GGA-PBEsol gives a neutral Hf-site vacancy in a sheet of HfNBr (24-site supercell) (remark: doubtful: the moment doesn't fit the electron count, so bands are partly filled on this k-mesh) a net spin moment of the cell of 2.488 μB and a largest spin moment on one atom of 0.325 μB.
r²SCAN predicts that V substituting for Mo in Na2MoO4 (Fd-3m) (1 in 8) has a net spin moment of the cell of 1 μB and a largest spin moment on one atom of 0.220 μB.
GGA-PBEsol predicts that a neutral N-site vacancy (next to 3 Si) in Ge<sub>3</sub>Si<sub>3</sub>N<sub>8</sub> (No. 146) (28-site supercell) has a net spin moment of the cell of 0.999 μB and a largest spin moment on one atom of 0.094 μB.
GGA-PBE gives a substitutional In impurity at the Sn site in a sheet of tin zinc sulfide SnZnS<sub>2</sub> (with 25% indium) (remark: doubtful: the moment doesn't fit the electron count, so bands are partly filled on this k-mesh) a net spin moment of the cell of 0.875 μB and a largest spin moment on one atom of 0.175 μB.
LDA predicts that a substitutional C impurity at the N site in scandium gallium aluminum nitride ScGa<sub>2</sub>AlN<sub>4</sub> (No. 111) (with 25% carbon) has a net spin moment of the cell of 1 μB and a largest spin moment on one atom of 0.645 μB.
r²SCAN gives a substitutional N impurity at the O site (next to 1 Co and 3 Cr) in cobalt magnesium chromium oxide CoMgCr<sub>4</sub>O<sub>8</sub> (No. 216) (with 6.25% nitrogen) (remark: not the ground state) a net spin moment of the cell of 29 μB and a largest spin moment on one atom of 2.909 μB.
GGA-PBE gives a substitutional P impurity at the C site in 3C-SiC (with 3.7% phosphorus) (remark: doubtful) a net spin moment of the cell of 0.304 μB and a largest spin moment on one atom of 0.002 μB.
GGA-PBEsol gives a substitutional Al impurity at the Si site (site 2 of 2) in TiSiO<sub>4</sub> (No. 3) (substituted fraction x = 1/6) a net spin moment of the cell of 1 μB and a largest spin moment on one atom of 0.125 μB.
PBE+D3(BJ) predicts that a substitutional P impurity at the S site in demicheleite-(Cl) (BiSCl) (No. 62) (substituted fraction x = 1/8) (remark: doubtful) has a net spin moment of the cell of 0.081 μB and a largest spin moment on one atom of 0.018 μB.
GGA-PBE predicts that a substitutional Hf impurity at the In site (site 1 of 2) in indium gallium aluminum phosphide In<sub>2</sub>Ga<sub>2</sub>AlP<sub>5</sub> (No. 8) (substituted fraction x = 1/6) (remark: doubtful) has a net spin moment of the cell of 0.111 μB and a largest spin moment on one atom of 0.067 μB.
GGA-PBEsol gives neutral Co on the Al site (next to 6 Al and 8 Cu) in Co-Cu-Al compound CoCu<sub>2</sub>Al<sub>3</sub> (No. 123) (24-site supercell) (remark: doubtful) a net spin moment of the cell of 2.149 μB and a largest spin moment on one atom of 0.740 μB.
GGA-PBE gives a neutral Si vacancy in SiO2 (I4/mcm) (24-atom cell) a net spin moment of the cell of 4 μB and a largest spin moment on one atom of 0.966 μB.
LDA gives a substitutional As impurity at the Si site (site 2 of 2) in Ge<sub>5</sub>Si (No. 156) (substituted fraction x = 1/6) (remark: doubtful) a net spin moment of the cell of 0.000 μB and a largest spin moment on one atom of 0.000 μB.
rev-vdW-DF2 predicts that a substitutional Al impurity at the Mo site in tungsten molybdenum sulfide WMoS<sub>4</sub> (No. 59) (with 12.5% aluminum) (remark: doubtful: the moment doesn't fit the electron count, so bands are partly filled on this k-mesh) has a net spin moment of the cell of 0.897 μB and a largest spin moment on one atom of 0.205 μB.
MS2 gives Bi substituting for Si in Ni2SiO4 (Fd-3m) (1 in 4) a net spin moment of the cell of 15 μB and a largest spin moment on one atom of 1.644 μB.
AM05 predicts that a substitutional Br impurity at the Se site (site 1 of 5) in Ga<sub>2</sub>In<sub>6</sub>Se<sub>5</sub>S<sub>3</sub> (No. 6) (with 20% bromine) (remark: doubtful) has a net spin moment of the cell of 0.459 μB and a largest spin moment on one atom of 0.034 μB.
GGA-PBE gives a neutral Al vacancy (site 2 of 2) in ScGaAl2O6 (R3) (40-atom cell) a net spin moment of the cell of 3 μB and a largest spin moment on one atom of 0.422 μB.
r²SCAN gives a neutral Pd vacancy in PdCu2O4 (C2/c) (28-atom cell) (remark: doubtful: the moment doesn't fit the electron count, so bands are partly filled on this k-mesh) a net spin moment of the cell of 0.991 μB and a largest spin moment on one atom of 0.269 μB.
r²SCAN predicts that Al substituting for Si (site 1 of 2) in TiSiC2 (P3m1) (1 in 8) (remark: doubtful: the moment doesn't fit the electron count, so bands are partly filled on this k-mesh) has a net spin moment of the cell of 0.746 μB and a largest spin moment on one atom of 0.062 μB.
PBEsol+D3 gives a neutral F interstitial defect in gallium aluminum phosphide Ga<sub>2</sub>AlP<sub>3</sub> (No. 156) (24-site supercell) (remark: doubtful) a net spin moment of the cell of 0.014 μB and a largest spin moment on one atom of 0.001 μB.
HSEsol gives a substitutional Cd impurity at the Al site (site 3 of 4) in Al<sub>4</sub>Se<sub>3</sub>S (No. 156) (substituted fraction x = 1/16) (remark: doubtful) a net spin moment of the cell of 0.987 μB.
GGA-PBEsol gives a substitutional S impurity at the Cl site (site 2 of 3) in lithium silver chloride Li<sub>5</sub>AgCl<sub>6</sub> (No. 164) (substituted fraction x = 1/24) a net spin moment of the cell of 0.991 μB and a largest spin moment on one atom of 0.350 μB.
GGA-PBE gives a neutral C-on-N antisite in CaCN2 (R-3m) (32-atom cell) (remark: doubtful) a net spin moment of the cell of 0.999 μB.
GGA-PBEsol gives a substitutional Cd impurity at the Li site in lithium magnesium vanadium oxide LiMgVO<sub>4</sub> (No. 63) (substituted fraction x = 1/4) a net spin moment of the cell of 0.999 μB and a largest spin moment on one atom of 0.518 μB.